Calculated properties

According to DFT (PBEsol), (Sc_Mg)_2(N_O)_2 in rock-salt MgO, 16-f.u. cell (lowest arrangement found, stress-free, space group Fmmm) (remark: not checked against measurements) has a lowest zone-center optical phonon frequency of the 32-atom cell without LO-TO splitting of 215 cm⁻¹ and a frequency of the hardest optical Γ mode in the 32-atom cell with no LO-TO correction of 670 cm⁻¹. According to r2SCAN+rVV10, the reaction O-H* + InMe3 → O-InMe2* + CH4 (first ligand exchange) on low-quartz SiO2(10-10) with 7.6 vicinal silanols per nm² (1.31 nm² cell) has a difference in zero-point energy between the transition state and the adsorbed state of -0.10 eV, a ΔZPE of the transition state relative to the separated reactants of -0.05 eV, a ΔZPE_ads before reaction of 0.05 eV and a ΔE_ZPE of the overall reaction, from separated reactants to separated products of 0.03 eV. At the hybrid DFT (HSE06) level, the Al-vacancy pair (AlSi–VO) in zircon-type ZrSiO4 (charge +2, spin 1/2, about C1 symmetry, nucleus: Zr with 8 O at 2.13 to 2.32 Å, 4.73 Å from the atom with the most spin) (remark: the isotropic part is numerically unsure by about 3 MHz; the isotropic part lacks core polarization) shows an a_iso(⁹¹Zr) of -0.55 MHz. According to PBEsol on HSE06 geometries, the La-W pair (LaHf–WHf) in ordered Hf0.5Zr0.5O2 [Pc, #7] (polar orthorhombic phase, Hf and Zr in alternate (001) planes, charge -2, spin 3/2, about C1 symmetry, nucleus: Zr with 7 O at 2.05 to 2.31 Å, 3.46 Å from the atom with the most spin) (remark: not checked against measurements) has a quadrupole interaction constant eQV_zz/h for zirconium-91 of -21.4 MHz. At the DD-PBE0 on r2SCAN geometries level, a surplus Co atom in BPSG with three B and two P atoms per 14 Si atoms (charge 0, mean over cells) (remark: not checked against measurements; the glass is a bond-switching model) shows a barrier to diffuse 10 Å from its lowest-energy site of 2.84 eV. According to hybrid DFT (HSE06), N_O-F complex near the a-SiO2/a-InGaZnO4 interface (3.0 Å into the amorphous InGaZnO4 from interface 1) (remark: one site in one model; includes a wider rearrangement of the stack; an unsure charge correction; its depth differs with its charge; not checked against measurements) has an energy released on binding a free F atom, with the defect in charge state +6 both before and after of 3.33 eV, an energy released on binding a free F atom, with the defect in charge state +5 both before and after of 0.55 eV, an energy released on binding a free F atom, with the defect in charge state +4 both before and after of 4.97 eV, an energy released on binding a free F atom, with the defect in charge state +3 both before and after of 3.78 eV, an energy released on binding a free F atom, with the defect in charge state +2 both before and after of 4.43 eV and a binding energy with respect to atomic F (positive = exothermic binding) at EF = EV of amorphous InGaZnO4 of 1.59 eV. According to r2SCAN on HSE06 geometries, Ca on Ga's site in β-Ga2O3 [C2/m] (charge +1, spin 1, on the Ga site with 6 O at a mean 2.00 Å, about C1 symmetry, nucleus: O with 2 Ga at 1.88 Å and 1 Ca at 2.24 Å, 3.45 Å from the atom with the most spin) has a nuclear quadrupole coupling constant of ¹⁷O of -6.39 MHz and a ∫(ρ↑ − ρ↓) dV over the atom's Voronoi cell of 0.516 electrons. At the harmonic transition-state theory on RPBE//rev-vdW-DF2 level, the reaction Rh(hfac)(CO)2* + O* → Rh(CF3C(O)CC(CF3)O)(CO)2* + OH* on Rh(111) precovered with 7.6 O per nm² (1.57 nm² cell, hfac: hexafluoroacetylacetonate) (remark: the layer rearranges into a higher form than its reference, and a lower one may exist; the layer has a lower arrangement that the search missed; the barrier may be too high, as the path starts above the reactants' lowest state; the search may have missed a lower arrangement of the layer; may be too fast, as any rise to the separated fragments isn't counted) shows a log10 of the forward rate coefficient in s⁻¹ per surface site at 200 °C, for unit coverages of the reactants of -24.0, a log10 of the forward rate coefficient in s⁻¹ per surface site at 300 °C, for unit coverages of the reactants of -17.6 and a log10 of the forward rate coefficient in s⁻¹ per surface site at 400 °C, for unit coverages of the reactants of -13.1. At the r2SCAN+rVV10 level, threefold-coordinated Si atom bonded to two Si and one O, close to the HfSiO4/Si(001) interface (0.7 Å into the Si from interface 1, the upper (001) face of Si against HfSiO4, total charge 0, reaction: among the atoms of Si• + HCl, a step that breaks O-Hf and O-H and forms Si-H and Si-Cl) (remark: one path at one site in one model; a more direct path may be much lower; not checked against measurements) shows a transition-state energy, ETS, with the bare neutral dangling bond and HCl in the gas phase as the energy zero of 0.72 eV. According to r2SCAN+rVV10//rev-vdW-DF2, Cp adsorbed on Pt(111) (remark: the same calculation in rev-vdW-DF2 missed its lab check) has a formation energy relative to CH4(g) and H2(g) of 4.27 eV. According to LAK on r2SCAN geometries, an O atom (bonded to 1 In and 2 Ga; 2.56 Å from the defect) at an O vacancy (charge 0; the missing O was bonded to 2 In and 2 Ga; nearest metals Ga at 1.0 Å, Ga at 2.2 Å, In at 2.2 Å, In at 2.8 Å and Ga at 3.2 Å) in amorphous In-Ga oxide (In:Ga = 1:5) (remark: such values missed their lab check; a learned potential made the glass) has a ¹⁷O QCC (C_Q) of 5.18 MHz. At the LAK on r2SCAN geometries level, an O atom (bonded to 2 In and 2 Zn at 1.98 to 2.23 Å) in amorphous oxide of In and Zn in the atomic ratio 1:2 (defect-free, quenched sample 6) (remark: such values missed their lab check; a learned potential made the glass) shows a ¹⁷O QCC (C_Q) of 4.17 MHz. At the HISS level, a near-interface oxygen interstitial in SiO2/4H-SiC(11-20) (0.8 Å into the amorphous SiO2 from interface 1, bonded to 2 Si at charge +1, bonded to 2 Si at charge -2, Fermi level at the VBM of 4H-SiC, against O2 molecules) (remark: one site in one model; the defect moves or rebonds away from this site; a charge may be bound only by the small cell; not checked against measurements) shows a ΔEf, charge state +1 of 0.02 eV. According to ωB97M(2) with measured sublimation enthalpies and rev-vdW-DF2's formation energy of the solid, the reaction Ru(EtCp)2(g) + Al(CH3)3(g) → RuAl(s) + 14/3 CH3CCH(g) + 11/12 C2H4(g) + 7/6 CH4(g) (remark: the same calculation in ωB97M-V missed its lab check) has a reaction enthalpy ΔH at T = 298 K of 7.50 eV. According to r2SCAN+rVV10//rev-vdW-DF2, N2H4* decomposition to 2 NH2* on the acetylacetonate-covered Ir(211) surface (1.6 ligands/nm²) (1.82 nm² cell, acac: acetylacetonate) (remark: the same calculation in rev-vdW-DF2 missed its lab check on clean surfaces' barriers; the layer rearranges into a higher form than its reference, and a lower one may exist; the layer has a lower arrangement that the search missed; the search may have missed a lower arrangement of the layer) has a transition-state energy relative to the adsorbed reactant of 0.42 eV. At the DFT (r2SCAN) level, low-density a-SiO2 with one extra La atom (charge +1, mean over cells) (remark: the glass is a bond-switching model; charge or spin leaves the guest in some cells) shows a Bader charge of La at the migration saddle point of 2.16 e, a total spin moment at the transition state (TS) of the hop of 0.0 Bohr magnetons, a nearest-neighbour distance of La at the migration saddle point of 2.04 angstrom and a saddle-point strain energy of the amorphous network during migration of 8.41 eV. According to HSE06-D3(BJ)//r2SCAN+rVV10, the etch step (*Si)2(*SiH)Si(NH2) + HF(g) + HF(g) → (*Si)(*SiH)SiF(NH2) + *SiH + HF(g) (HF breaking the Si-Si back bond, with a second HF as the proton's relay) on Si(100)-(2×1), with one NH2 and one H on each dimer, and every NH2 on the same side of the row (1.18 nm² cell) (remark: not checked against measurements) has a pre-reaction coadsorption energy of the two molecules (negative values indicate binding) of -1.55 eV, a reaction energy ΔEr (free reactants → free products) of -0.55 eV, an overall reaction energy at the best site identified (reactants and products both separated) of -0.71 eV and a ΔE_rxn from isolated reactants to adsorbed products (before desorption) of -0.92 eV. According to HSE06 on r2SCAN geometries, Ti_i in a-SiN:H ([H] = 20 at.%) (mean over cells' lowest sites) (remark: not checked against measurements; the glass is a bond-switching model; inside a band) has a (4+/3+) charge transition level above the VBM of -0.22 eV. According to DD-PBE0, F_O in a-In2O3 (remark: a learned potential made the glass; not checked against measurements; the sites that gave a value needn't be typical; some of the neutral vacancies are shallow in r2SCAN, and may ionise in a larger cell) has a standard deviation over sites of the Fermi level, counted upwards from the conduction band minimum, at which the ion takes two electrons and parts into a neutral O vacancy and a distant ion (charge +1) of 0.23 eV. According to DFT (r2SCAN), a Zn atom (bonded to 4 O; 3.22 Å from the defect) at an O vacancy holding one H (charge -1; as H on metal; the missing O was bonded to 1 In, 1 Ga and 1 Zn; nearest metals Zn at 1.7 Å, Ga at 1.7 Å, In at 2.3 Å, In at 2.8 Å and Zn at 3.2 Å) in a-InGaZnO (In:Ga:Zn = 2:1:3) (remark: not checked against measurements; a learned potential made the glass; it may ionize in a larger cell; metals trap two of the electrons, and in HSE06 such forms are almost never as stable as charge +1; without the cell's charged background, about 0.2 eV higher per unit of positive charge; with the core hole its sign may differ) has an initial-state ΔBE(Zn 1s) vs. the Zn mean in the defect-free film of -0.62 eV and a Zn 1s binding energy shift without final-state effects, relative to the same atom in the absence of the defect of -0.18 eV. At the RPBE//r2SCAN+rVV10 level, the etch step Cl2(g) → 2 Cl (each on 1 Si) (Cl2 breaking its Cl-Cl bond) on clean (11-20) surface of 4H-SiC (1.07 nm² cell) (remark: not checked against measurements) shows a reactant adsorption energy before reaction (negative means binding) of -0.18 eV. At the RPBE-D3//r2SCAN+rVV10 level, InMe3 adsorbed on graphite(0001) (coverage 0.77 per nm², intact) (remark: not checked against measurements) shows an adsorption energy E_ads (negative = exothermic) of -0.57 eV. At the hybrid DFT (HSE06) level, F on O's site next to a vacancy of Hf in HfSiO4 [I41/amd] (charge 0, spin 1/2, about C1 symmetry, nucleus: O with 1 Si at 1.61 Å and 2 Hf at 2.13 to 2.27 Å, 2.73 Å from the atom with the most spin) (remark: this charge is never the stable one) shows a principal component of A(¹⁷O) with the smallest absolute value of 2.92 MHz, an intermediate-magnitude principal value of the ¹⁷O hyperfine tensor of 3.11 MHz, a ¹⁷O principal hyperfine coupling constant (largest in magnitude) of -11.0 MHz and a core contribution to the ¹⁷O Fermi contact term of 3.62 MHz. According to r2SCAN+rVV10, perovskite-phase KNbO3 ((110) film at 0% biaxial strain, space group R3m) (remark: not checked against measurements; one mode may be slightly unstable) has an average distance from K to its bonded neighbors of 2.828 angstrom, a minimum bond length around K of 2.754 angstrom, an effective co-ordination number of potassium of 11.8, a maximum deviation of potassium from its ideal crystallographic position of 0.10 angstrom, an average distance from Nb to its bonded neighbors of 1.969 angstrom and a minimum bond length around Nb of 1.897 angstrom. According to RPBE//rev-vdW-DF2, the reaction CH3OH* → CH2OH* + H* on Ru(10-15) precovered with 1.2 chd per nm² (1.69 nm² cell, chd: 1,3-cyclohexadiene) (remark: not checked against measurements) has a reaction energy for separately adsorbed reactants and products of -0.17 eV. According to DFT (r2SCAN), cobalt disilicide (CoSi2) [Fm-3m, #225] (fluorite-type structure, under a constant hydrostatic tension of 2 GPa, in shear on (001) along [110], other stresses relaxed, stress and strain counted from the hydrostatic state) (remark: the structure may change to another form before the highest stress; past the first instability in r2SCAN) has a bond distance r_Co–Si (bond with the largest elongation, shear strain 31.5%) of 2.557 angstrom, a bond distance r_Co–Si (bond with the largest elongation, shear strain 35%) of 2.607 angstrom, a bond distance r_Co–Si (bond with the largest elongation, shear strain 38.5%) of 2.678 angstrom, a bond distance r_Co–Si (bond with the largest elongation, shear strain 40.2%) of 2.727 angstrom and a bond distance r_Co–Si (bond with the largest elongation, shear strain 42%) of 3.104 angstrom. At the LAK on r2SCAN geometries level, a Zn atom (bonded to 4 O at 1.96 to 2.04 Å) in amorphous oxide of In and Zn in the atomic ratio 1:1 (defect-free, quenched sample 6) (remark: such values missed their lab check; a learned potential made the glass) shows a zinc-67 quadrupolar coupling C_Q of 16.1 MHz. According to hybrid DFT (HSE06), interstitial H near the interface of ZrO2/SiO2 on Si(001) (1.0 Å into the amorphous ZrO2 from interface 3, the second interface of SiO2 with ZrO2, bonded to 1 O at charge +1, bonded to 2 Zr at charge -1, Fermi level at the VBM of Si, against H2 molecules) (remark: one site in one model; not checked against measurements) has a ΔEf, charge state +1 of -0.13 eV. At the hybrid DFT (HSE06) level, an O monovacancy near the interface of ZnO(11-20) capped with amorphous Al2O3 (2.4 Å into the ZnO from interface 2, at a site bonded to 4 Zn) (remark: one site in one model; a metastable level; not converged with the cell's size; this method missed its lab check; includes rebonding) shows a vertical transition level relative to the valence band maximum of ZnO, q = +1 → 0 of 2.80 eV, a lattice relaxation energy following the vertical +1 → 0 transition of 1.02 eV, a vertical transition level relative to the valence band maximum of ZnO, q = 0 → +1 of 0.64 eV, a lattice relaxation energy following the vertical 0 → +1 transition of 1.14 eV and a mass-weighted structural difference between the equilibrium geometries in charge states +1 and 0 of 5.2 amu^½ Å. At the LAK on r2SCAN geometries level, an In atom (bonded to 6 O; 3.90 Å from the defect) at an O vacancy (charge +2; the missing O was bonded to 1 In and 2 Zn; nearest metals In at 2.2 Å, Zn at 2.3 Å, Zn at 2.5 Å, In at 3.2 Å and In at 3.7 Å) in amorphous oxide of In and Zn in the atomic ratio 5:1 (remark: such values missed their lab check, which had only other elements; a learned potential made the glass) shows a ¹¹⁵In nuclear quadrupole coupling constant (C_Q) of 333 MHz. According to G0W0@ωB97X-D3(BJ)//ωB97X-D3(BJ), gaseous SnCl2(C2H4) (name: dichloro(ethylene)tin) has a binding energy of occupied level 1 counted down from the HOMO, degenerate levels counted once of 9.6 eV. At the binary-encounter-Bethe (BEB) theory on G0W0 levels//ωB97X-D3(BJ) level, gaseous SbH2(OtBu) (name: (tert-butoxo)dihydridoantimony) (remark: not checked against measurements) shows a total electron ionization cross section at 70 eV of 18.8 Å², a total electron ionization cross section at 100 eV of 18.2 Å², a total electron ionization cross section at 200 eV of 14.2 Å², a total electron ionization cross section at 500 eV of 8.21 Å² and a total electron ionization cross section at 1000 eV of 4.95 Å².